Li₄Ag₃ (I4/mmm) was studied in PET-OMAD-S (machine-learned potential), where its volume equals 15.4 Å³/atom.